Calculated properties

| Compound | Symmetry | System | Theory | Remark | Result |
|---|---|---|---|---|---|
| two-atom system of uncharged K and Rh in free space | - | lowest electronic state found, spin-unrestricted | scalar-relativistic LDA | unlike r2SCAN's | net number of unpaired spins at a separation of 2.2 Å 0.00 |
| AlN(10-10), with one OH on each top Al and one H on each top N, after replacing 6.5 OH per nm² by F | - | 0.93 nm² cell | r²SCAN+rVV10 | the starting surface has a lower form | mean Bader charge per added fluorine atom bonded to 1 Al -0.88 e; mean F-Al bond length for added F bonded to 1 Al 1.663 Å |
| 3C-SiC | F-43m | interstitial Pt | HSE06 hybrid DFT | a lower state may be missing; a further charge may be stable; this method missed its lab check | highest stable charge state 2 e; lower end of the stable charge-state range 0.00 e |
| MoP | P6̄m2 | free-standing 0.8 nm thick (0001) film, 5 atomic layers, both faces Mo-terminated, with 5.5 O atoms/nm² adsorbed in an ordered layer on the top face | PBEsol on rescaled r²SCAN geometries | not checked against measurements | oxygen adsorption energy ΔE_ads per adatom (referenced to ½ O₂, negative if favorable, without zero-point correction) -4.42 eV |
| amorphous SiO₂ bearing 4.1 fluorine atoms per square nanometer | - | reaction F* + MoCl5 → Cl* + MoFCl4, 1.45 nm² cell, gas at 10 Pa | transition-state theory on r²SCAN+rVV10 | this method missed its lab check on sticking probabilities; one patch of a glass that a learned potential made; the slab has a lower form | Arrhenius activation energy Ea with the adsorbed state as initial state, T = 250 °C 1.12 eV; lg(A/s⁻¹) for the forward reaction of the adsorbed reactant, T = 250 °C 12.0; log10(k/s⁻¹) from the adsorbed state at 250 °C 1.1; common logarithm of the rate coefficient for the reverse process (per second) at 250 °C 8.4; log10 of the reaction probability per surface collision at 250 °C -10.7 |
| a-InGaZnO₄ (low density, 5.24 g/cc) | - | In atom (neighbours O at 2.02, 2.05, 2.15, 2.19 and 2.26 Å; nearest metal Ga at 2.88 Å), defect-free, quenched sample 6 | LAK ΔSCF on r²SCAN geometries | not checked against measurements; a learned potential made the glass | In 3d chemical shift in binding energy, referenced to the average of all In sites in the defect-free film 0.24 eV |
| m-HfO₂(010) with TiN(001) top and bottom electrodes and 7.5 additional O atoms per nm² | - | O atom (bonded to 2 Ti at 1.76 to 2.13 Å and 1 Hf at 2.09 Å; 3.1 Å from the defect's centre; 2.0 Å into the monoclinic HfO2(010) from the electrode's outer plane) at Si on Hf's site (3.4 Å into the monoclinic HfO2(010) from the electrode's outer plane) in a stack | PBEsol ΔSCF on r²SCAN geometries | atoms' shifts narrowly missed their lab check; one small model of the interface; the shift's zero is unsure by a few tenths of an eV | ΔEB(O 1s) with respect to the mean EB 3 to 5.5 Å from the metal in monoclinic HfO₂(010) without the defect -0.72 eV; initial-state binding-energy shift ΔE_init of O 1s w.r.t. the site average in pristine m-HfO₂(010) at a distance of 3 to 5.5 Å from the metal 0.07 eV; final-state (screening) component of the O 1s binding-energy shift with respect to the mean peak position 3–5.5 Å from the metal in monoclinic HfO₂(010) without the defect -0.79 eV |
| BaAuSn₃ | I4mm | r2SCAN structure | LAK + Boltzmann transport with a constant mean free path | the same calculation in r2SCAN missed its lab check; so anisotropic that a polycrystal's value can lie far from the mean | Hall carrier density at 295 K from the absolute value of the average Hall coefficient 0.493 ×10²² cm⁻³; Hall mobility μH at 295 K per nanometer of mean free path 4.85 cm² V⁻¹ s⁻¹ |
| bare Ge(111), with adatoms and rest atoms (2×2) | - | surface Ge atom (bonded to 4 Ge; 1.4 Å below the surface's top heavy atom; one of 9 alike) | r²SCAN ΔSCF on r²SCAN+rVV10 geometries | the real surface's full reconstruction is left out; a 3p hole stands in for the 3d one | germanium 3d5/2 ionisation energy referred to the vacuum level and calibrated against one measured line 33.55 eV; binding energy offset of the germanium 3d5/2 photoemission peak from the substrate's own peak -0.28 eV; initial-state term of ΔEB(Ge 3d5/2) relative to the substrate line -0.18 eV; final-state term of ΔEB(Ge 3d5/2) relative to the substrate peak -0.10 eV |
| clean RuAl(110) surface | - | N atom (bonded to 2 C and Sn, and to Ru of the surface; one of 2 alike) of intact adsorbed Sn(NMe2)4, coverage 1.00 per nm² | RPBE ΔSCF on r²SCAN+rVV10 geometries | its lab check passed, but had no case like this; partly dissociated, with a bond stretched by over 18%; at best metastable, as a reacted form is lower | N 1s core-level binding energy relative to EF (calibrated against one experimental peak) 397.84 eV |
| Si(100)-(2×1), with one H on each dimer atom | - | F atom (in C5H3F6O2; bonded to C; one of 6 alike) of reacted hexafluoroacetylacetone (enol) (turned into C5H3F6O2 (with H from the slab, on Si)), coverage 0.85 per nm² | r²SCAN on r²SCAN+rVV10 geometries | other products may be lower | F Bader charge (ground state) -0.66 e; net Bader charge of the core-ionized fluorine atom, core-hole charge included 0.08 e; adsorbate's uptake of Bader electrons in response to core ionisation (overstates the charge transfer) 0.06; peak-to-peak variation of the initial-state fluorine 1s shift among like atoms 0.48 eV |
| the asymmetric 26.5° grain boundary (7 -12 4)/(-13 -6 2) (Σ19) in fcc Rh | - | - | r²SCAN + Landauer transport | this method missed its lab check | RA 0.414 fΩ m²; mean electron reflectance with the (7 1̄2 4) grain as the incident side 48.8 %; mean electron reflectance with the (1̄3 6̄ 2) grain as the incident side 49.5 %; specific Landauer conductance (per unit area) 1.188 ×10¹⁵ S/m² |
| amorphous indium zinc oxide (1:3 In:Zn) with one O replaced by N | - | at an O site originally bonded to Zn at 1.92 Å, Zn at 2.15 Å, In at 2.17 Å, In at 2.43 Å | HSE06 hybrid DFT | a learned potential made the glass; not checked against measurements, and a related check on crystals missed; one site in one model; includes a lasting rearrangement of the glass | reaction energy Er for occupying the vacant O site from ½N₂ (charge state going from 0 to -1, electron chemical potential at the CBM, negative if downhill) 0.71 eV; reaction energy Er for occupying the vacant O site from ½N₂ (charge state going from +2 to -1, electron chemical potential at the CBM, negative if downhill) 0.83 eV |
| bare Ru(0001) | - | AlCl3 adsorbed on a full inhibitor layer of aniline (bound by aniline → C6H6N* + ½ H2; 1.9 per nm²), less one molecule per cell,, 1.57 nm² cell | optB88-vdW//r²SCAN+rVV10 | not checked against measurements | energy of molecular adsorption, with negative values meaning bound -2.48 eV |
| Ta at the Σ11 (113)[1-10] symmetric tilt grain boundary in bcc Mo | - | substituting for Mo 1.3 Å from the boundary plane, one solute atom per 0.99 nm² | r2SCAN meta-GGA | this method missed its lab check | E_seg vs. substitutional solute in bulk Mo (E_seg < 0: segregation favored) 0.10 eV |
| Ti_Hf defect in a free-standing 1T-HfS₂ monolayer | - | - | HSE06 hybrid DFT | not checked against measurements | formation energy when neutral (from hcp Ti and hcp Hf) 1.05 eV |